Computed values

HSE06 run on C-type O3Y2, Y-site Fe (Fe_Y), charge +1, spin 2, on the Y site with 6 O at a mean 2.28 Å, about Ci symmetry, nucleus: Y with 6 O at 2.23 to 2.33 Å, 4.01 Å from the atom with the most spin, mean of 2 alike (remark: hardly checked against measurements for such a metal; the isotropic part lacks core polarization) finished: smallest-magnitude principal component of A(⁸⁹Y) = -0.28 MHz, intermediate-magnitude principal value of the ⁸⁹Y hyperfine tensor = -0.37 MHz, largest-magnitude principal value of the ⁸⁹Y hyperfine tensor = -0.70 MHz
HSE06 run on ordered Hf0.5Zr0.5O2 in Pc, Zr-site Y neighboring Hf-site Ta (Y_Zr–Ta_Hf), polar orthorhombic phase, Hf and Zr in alternate (001) planes, charge -1, spin 1/2, about C1 symmetry, nucleus: Y with 7 O at 2.19 to 2.37 Å, part of the defect, 3.71 Å from the atom with the most spin (remark: hardly checked against measurements for such a metal; the isotropic part lacks core polarization) finished: smallest-magnitude principal component of A(⁸⁹Y) = -0.01 MHz, intermediate-magnitude principal value of the ⁸⁹Y hyperfine tensor = 0.04 MHz, largest-magnitude principal value of the ⁸⁹Y hyperfine tensor = -0.26 MHz
HSE06 run on wurtzite AlN, Al-site Y neighboring Al-site Sc (Y_Al–Sc_Al), charge -1, spin 1/2, about C1 symmetry, nucleus: Y with 5 N at 2.15 to 3.00 Å, part of the defect, 3.05 Å from the atom with the most spin (remark: hardly checked against measurements for such a metal; the isotropic part lacks core polarization) finished: smallest-magnitude principal component of A(⁸⁹Y) = -25.2 MHz, intermediate-magnitude principal value of the ⁸⁹Y hyperfine tensor = -27.6 MHz, largest-magnitude principal value of the ⁸⁹Y hyperfine tensor = -58.8 MHz
HSE06 run on monoclinic ZrO2 in P21/c, Hf on Zr's site next to Y on Zr's site, charge +1, spin 1, about C1 symmetry, nucleus: Y with 7 O at 2.17 to 2.37 Å, part of the defect, 2.37 Å from the atom with the most spin (remark: the isotropic part lacks core polarization) finished: smallest-magnitude principal component of A(⁸⁹Y) = 2.15 MHz, intermediate-magnitude principal value of the ⁸⁹Y hyperfine tensor = 2.68 MHz, largest-magnitude principal value of the ⁸⁹Y hyperfine tensor = 2.93 MHz
HSE06 run on anatase (O2Ti), Ti-site Y neighboring Ti-site Al (Y_Ti–Al_Ti), charge -1, spin 1/2, about Cs symmetry, nucleus: Y with 6 O at 2.12 to 2.34 Å, part of the defect, 2.34 Å from the atom with the most spin (remark: this charge is never the stable one; the isotropic part lacks core polarization) finished: smallest-magnitude principal component of A(⁸⁹Y) = 4.02 MHz, intermediate-magnitude principal value of the ⁸⁹Y hyperfine tensor = 5.23 MHz, largest-magnitude principal value of the ⁸⁹Y hyperfine tensor = 5.85 MHz